Computed values

O$_{2}$* dissociation to 2 O* on Cp/Ir(111) at 1.9 Cp/nm², in-plane cell area 1.61 nm² by harmonic transition-state theory on rev-vdW-DF2 (remark: this method missed its lab check on clean surfaces' barriers; an adsorbed state may be short-lived; the layer has a lower arrangement that the search missed) → log10 of the forward rate constant in s⁻¹ at 200 °C 12.5, log10 of the forward rate constant in s⁻¹ at 300 °C 12.6, log10 of the forward rate constant in s⁻¹ at 400 °C 12.7
reaction RuCl* → Ru* + Cl* on Ru/Si-terminated CsCl-type RuSi(110) precovered with 14.4 Si per nm², in-plane cell area 0.97 nm² by harmonic transition-state theory on RPBE//rev-vdW-DF2 (remark: an adsorbed state may be short-lived; the surface itself rearranges) → log10 of the forward rate constant in s⁻¹ at 200 °C 12.4, log10 of the forward rate constant in s⁻¹ at 300 °C 12.5, log10 of the forward rate constant in s⁻¹ at 400 °C 12.5
the reaction SiI3OH* → SiI3* + OH* on Mo/Si-terminated tetragonal MoSi2(110) by harmonic transition-state theory on RPBE//rev-vdW-DF2 → log10 of the forward rate constant in s⁻¹ at 200 °C 0.9, log10 of the forward rate constant in s⁻¹ at 300 °C 3.0, log10 of the forward rate constant in s⁻¹ at 400 °C 4.5, log10 of the reverse reaction rate per site in s⁻¹ at unit coverages and 300 °C 3.2, log10 of the reactive sticking coefficient at 300 °C -3.9
the reaction Ru(C2H5)Cp(CO)2* → Ru(cyclo[CCHCHCHCH])(C2H5)(CO)2* + H* on Ru(10-15) precovered with 11.8 H per nm², 1.69 nm² cell by harmonic transition-state theory on RPBE//rev-vdW-DF2 (remark: only an estimate, as no saddle converged; may be too fast, as any rise to the separated fragments isn't counted; the reactant is unbound in this method, so this means little) → log10 of the forward rate constant in s⁻¹ at 200 °C 5.9, log10 of the forward rate constant in s⁻¹ at 300 °C 7.0, log10 of the forward rate constant in s⁻¹ at 400 °C 7.8
the reaction CH3NCCH2* → CH3N* + CH2C* on Al-terminated Ni2Al3(10-11) by harmonic transition-state theory on r2SCAN+rVV10//rev-vdW-DF2 (remark: the same calculation in rev-vdW-DF2 missed its lab check on barriers; the barrier may be far too high, as the path may not begin at the reactant's lowest pose) → log10 of the forward rate constant in s⁻¹ at 200 °C -3.1, log10 of the forward rate constant in s⁻¹ at 300 °C -0.2, log10 of the forward rate constant in s⁻¹ at 400 °C 1.8, log10 of the reverse reaction rate per site in s⁻¹ at unit coverages and 300 °C -7.3, log10 of the reactive sticking coefficient at 300 °C 0.0
reaction Mo(PhEt)* + O* → Mo* + cyclo[C(CH2CH3)(O)CHCHCHCHCH]* on Mo(321), PhEt: ethylbenzene by harmonic transition-state theory on r2SCAN+rVV10//rev-vdW-DF2 (remark: the same calculation in rev-vdW-DF2 missed its lab check on barriers; an adsorbate's ring lies on the surface, and has nearly left its metal; the saddle is only one stage's, and another may be higher; the barrier may be too low, as DFT didn't follow the whole path; DFT didn't follow the whole path) → log10 of the site-normalized forward rate constant in s⁻¹ at unit coverages, 200 °C -15.5, log10 of the site-normalized forward rate constant in s⁻¹ at unit coverages, 300 °C -10.5, log10 of the site-normalized forward rate constant in s⁻¹ at unit coverages, 400 °C -7.1
decomposition of surface-bound SiI$_{3}$CH$_{3}$ to surface-bound CH$_{3}$ and SiI$_{3}$ on silicon-terminated Mo$_{5}$Si$_{3}$(110) by harmonic transition-state theory on r2SCAN+rVV10//rev-vdW-DF2 (remark: the same calculation in rev-vdW-DF2 missed its lab check on barriers; only an estimate, as no saddle converged) → log10 of the forward rate constant in s⁻¹ at 200 °C 5.3, log10 of the forward rate constant in s⁻¹ at 300 °C 6.5, log10 of the forward rate constant in s⁻¹ at 400 °C 7.4, log10 of the reverse reaction rate per site in s⁻¹ at unit coverages and 300 °C -0.9, log10 of the reactive sticking coefficient at 300 °C -3.7
the reaction CH3CH2OH* → CH2CH2OH* + H* on Rh(111) precovered with 1.3 hfac per nm², 1.57 nm² cell, hfac: hexafluoroacetylacetonate by harmonic transition-state theory on r2SCAN+rVV10//rev-vdW-DF2 (remark: the same calculation in rev-vdW-DF2 missed its lab check on clean surfaces' barriers; the slab's lower magnetic state isn't used) → log10 of the forward rate constant in s⁻¹ at 200 °C 6.7, log10 of the forward rate constant in s⁻¹ at 300 °C 7.6, log10 of the forward rate constant in s⁻¹ at 400 °C 8.3, log10 of the reverse reaction rate per site in s⁻¹ at unit coverages and 300 °C 7.4
reaction Si2Cl6* → 2 SiCl3* on Si-terminated CoSi2(111) precovered with 2.7 Me-amd per nm², 1.49 nm² cell, Me-amd: N,N'-dimethylacetamidinate by harmonic transition-state theory on RPBE//rev-vdW-DF2 (remark: the layer has a lower arrangement that the search missed; the barrier may be too low, as DFT didn't follow the whole path; may be too fast, as any rise to the separated fragments isn't counted; the reactant is unbound in this method, so this means little) → log10 of the forward rate constant in s⁻¹ at 200 °C 4.2, log10 of the forward rate constant in s⁻¹ at 300 °C 5.9, log10 of the forward rate constant in s⁻¹ at 400 °C 7.2
bond scission in Ta(CH$_{3}$)(NH)Cl$_{2}$* to give Ta(NH)Cl$_{2}$* and CH$_{3}$* on the N-terminated ε-TaN(10$\bar{1}$1) slab by harmonic transition-state theory on RPBE//rev-vdW-DF2 (remark: the barrier may be far too high, as the path may not begin at the reactant's lowest pose; DFT didn't follow the whole path) → log10 of the forward rate constant in s⁻¹ at 200 °C 3.5, log10 of the forward rate constant in s⁻¹ at 300 °C 5.1, log10 of the forward rate constant in s⁻¹ at 400 °C 6.2, log10 of the reverse reaction rate per site in s⁻¹ at unit coverages and 300 °C -0.6
AlH2(Cp)* → AlH$_{2}$* + (Cp)* on Al/Rh-terminated RhAl(110) by harmonic transition-state theory on optB88-vdW//rev-vdW-DF2 (remark: the same calculation in rev-vdW-DF2 missed its lab check on barriers; an adsorbate's ring lies on the surface, and has nearly left its metal) → log10 of the forward rate constant in s⁻¹ at 200 °C 10.6, log10 of the forward rate constant in s⁻¹ at 300 °C 11.1, log10 of the forward rate constant in s⁻¹ at 400 °C 11.5
reaction NH* + O* → OH* + N* on Al/Cu-terminated η2-CuAl(001) (axes b < c < a) by harmonic transition-state theory on RPBE//rev-vdW-DF2 → log10 of the site-normalized forward rate constant in s⁻¹ at unit coverages, 200 °C -2.9, log10 of the site-normalized forward rate constant in s⁻¹ at unit coverages, 300 °C -0.2, log10 of the site-normalized forward rate constant in s⁻¹ at unit coverages, 400 °C 1.7, log10 of the reverse reaction rate per site in s⁻¹ at unit coverages and 300 °C 5.3
reaction Ru(dmbd)* → Ru(CH3C(CH)C(CH2)CH3)* + H* on Al/Ru-terminated RuAl(110), dmbd: 2,3-dimethylbutadiene by harmonic transition-state theory on optB88-vdW//rev-vdW-DF2 (remark: the same calculation in rev-vdW-DF2 missed its lab check on barriers; the barrier may be too low, as DFT didn't follow the whole path) → log10 of the forward rate constant in s⁻¹ at 200 °C 5.0, log10 of the forward rate constant in s⁻¹ at 300 °C 6.3, log10 of the forward rate constant in s⁻¹ at 400 °C 7.3, log10 of the reverse reaction rate per site in s⁻¹ at unit coverages and 300 °C 6.3
dissociation of adsorbed Ni(CH$_{2}$CHCH$_{2}$)$_{2}$ into Ni(CH$_{2}$CHCH$_{2}$)(CH$_{2}$CCH$_{2}$)* and H* on Ni-terminated δ-Ni$_{2}$Si(100) (lattice parameters b < a < c) bearing 5.7 Cl atoms per nm², in-plane cell area 1.05 nm² by harmonic transition-state theory on rev-vdW-DF2 (remark: this method missed its lab check on clean surfaces' barriers; the layer rearranges into a higher form than its reference, and a lower one may exist; DFT didn't follow the whole path; may be too fast, as any rise to the separated fragments isn't counted) → log10 of the forward rate constant in s⁻¹ at 200 °C 2.5, log10 of the forward rate constant in s⁻¹ at 300 °C 4.4, log10 of the forward rate constant in s⁻¹ at 400 °C 5.7, log10 γ (reaction probability per gas-phase collision with the surface, no blocking by the layer, 300 °C) -0.5
transfer of one iodine atom from SiH$_{2}$I$_{2}$* to the surface, leaving SiH$_{2}$I*, on NiSi(111) (Ni/Si-terminated, 2.6 preadsorbed PF$_{3}$/nm²), in-plane cell area 1.16 nm² by harmonic transition-state theory on rev-vdW-DF2 (remark: this method missed its lab check on clean surfaces' barriers; it may split as it lands; the layer rearranges into a higher form than its reference, and a lower one may exist) → log10 of the forward rate constant in s⁻¹ at 200 °C 7.6, log10 of the forward rate constant in s⁻¹ at 300 °C 8.5, log10 of the forward rate constant in s⁻¹ at 400 °C 9.2
Si$_{3}$H$_{8}$* → SiH$_{3}$SiH$_{2}$SiH$_{2}$* + H* on O-precovered, Si-terminated tetragonal WSi$_{2}$(112) (12.9 O/nm²), in-plane cell area 1.24 nm² by harmonic transition-state theory on r2SCAN+rVV10//rev-vdW-DF2 (remark: the same calculation in rev-vdW-DF2 missed its lab check on clean surfaces' barriers; the surface itself rearranges; it may split as it lands; may include a further rebuilding of the surface) → log10 of the forward rate constant in s⁻¹ at 200 °C 0.6, log10 of the forward rate constant in s⁻¹ at 300 °C 2.7, log10 of the forward rate constant in s⁻¹ at 400 °C 4.2
CH$_{3}$C(CH$_{3}$)N* → CH$_{3}$C(CH$_{2}$)N* + H* on Al/Cu-terminated θ-CuAl$_{2}$(101) by harmonic transition-state theory on optB88-vdW//rev-vdW-DF2 (remark: the same calculation in rev-vdW-DF2 missed its lab check on barriers) → log10 of the forward rate constant in s⁻¹ at 200 °C 3.9, log10 of the forward rate constant in s⁻¹ at 300 °C 5.3, log10 of the forward rate constant in s⁻¹ at 400 °C 6.3, log10 of the reverse reaction rate per site in s⁻¹ at unit coverages and 300 °C 8.5
the reaction Ir(CH2CCH2)* → Ir* + CH2CCH2* on Si-terminated IrSi(011) (axes b < a < c) precovered with 16.5 Si per nm², 1.57 nm² cell by harmonic transition-state theory on RPBE//rev-vdW-DF2 (remark: the surface itself rearranges; the barrier may be too low, as DFT didn't follow the whole path) → log10 of the forward rate constant in s⁻¹ at 200 °C 7.5, log10 of the forward rate constant in s⁻¹ at 300 °C 8.7, log10 of the forward rate constant in s⁻¹ at 400 °C 9.6, log10 of the reverse reaction rate per site in s⁻¹ at unit coverages and 300 °C -2.3
ScSi(010) surface reaction cyclo[CH(SiCl)CHCHCHCH](ad) → cyclo[CH(Si)CHCHCHCH](ad) + Cl(ad) (Sc/Si-terminated, axis convention c < a < b) by harmonic transition-state theory on optB88-vdW//rev-vdW-DF2 (remark: the same calculation in rev-vdW-DF2 missed its lab check on barriers) → log10 of the forward rate constant in s⁻¹ at 200 °C 12.4, log10 of the forward rate constant in s⁻¹ at 300 °C 12.4, log10 of the forward rate constant in s⁻¹ at 400 °C 12.4, log10 of the reverse reaction rate per site in s⁻¹ at unit coverages and 300 °C -3.9
decomposition of Si$_{2}$H$_{6}$* to SiH$_{3}$SiH$_{2}$* + H* over silicon-terminated NbSi$_{2}$(10$\bar{1}$2) with preadsorbed bromine (6.5 atoms/nm²), in-plane cell area 1.53 nm² by harmonic transition-state theory on r2SCAN+rVV10//rev-vdW-DF2 (remark: the same calculation in rev-vdW-DF2 missed its lab check on clean surfaces' barriers; the surface itself rearranges; an adsorbed state may be short-lived; the saddle has no imaginary mode on a rigid slab; DFT didn't follow the whole path) → log10 of the forward rate constant in s⁻¹ at 200 °C 3.6, log10 of the forward rate constant in s⁻¹ at 300 °C 4.8, log10 of the forward rate constant in s⁻¹ at 400 °C 5.6
bond-breaking step that turns adsorbed CH$_{2}$CHCH$_{2}$ into adsorbed CH$_{2}$CHCH plus hydrogen adatom on N/Ti-terminated TiN(100) by harmonic transition-state theory on RPBE//rev-vdW-DF2 → log10 of the forward rate constant in s⁻¹ at 200 °C -6.5, log10 of the forward rate constant in s⁻¹ at 300 °C -3.2, log10 of the forward rate constant in s⁻¹ at 400 °C -0.8, log10 of the reverse reaction rate per site in s⁻¹ at unit coverages and 300 °C 8.4
Langmuir-Hinshelwood step O* + C5H5* → OH* + cyclo[CCHCHCHCH]* on the (111) facet of Pt by harmonic transition-state theory on rev-vdW-DF2 (remark: this method missed its lab check on barriers) → log10 of the site-normalized forward rate constant in s⁻¹ at unit coverages, 200 °C -2.9, log10 of the site-normalized forward rate constant in s⁻¹ at unit coverages, 300 °C -0.1, log10 of the site-normalized forward rate constant in s⁻¹ at unit coverages, 400 °C 1.9, log10 of the reverse reaction rate per site in s⁻¹ at unit coverages and 300 °C 6.3
the reaction Al(N(CH3)2)Br2* → Al(N(CH3)2)Br* + Br* on Al-terminated D023-ZrAl3(110) by harmonic transition-state theory on rev-vdW-DF2 (remark: this method missed its lab check on barriers) → log10 of the forward rate constant in s⁻¹ at 200 °C 11.8, log10 of the forward rate constant in s⁻¹ at 300 °C 12.0, log10 of the forward rate constant in s⁻¹ at 400 °C 12.1, log10 of the reverse reaction rate per site in s⁻¹ at unit coverages and 300 °C 10.7, log10 of the reactive sticking coefficient at 300 °C 0.0
Al(N(CH$_{3}$)$_{2}$)2* + Ti(CH$_{3}$)Cl$_{3}$* → Al(N(CH$_{3}$)$_{2}$)2Cl* + Ti(CH$_{3}$)Cl$_{2}$* on the Al-terminated Al$_{3}$Ti(110) surface by harmonic transition-state theory on rev-vdW-DF2 (remark: this method missed its lab check on barriers) → log10 of the site-normalized forward rate constant in s⁻¹ at unit coverages, 200 °C 6.2, log10 of the site-normalized forward rate constant in s⁻¹ at unit coverages, 300 °C 7.4, log10 of the site-normalized forward rate constant in s⁻¹ at unit coverages, 400 °C 8.1, log10 of the reverse reaction rate per site in s⁻¹ at unit coverages and 300 °C 8.2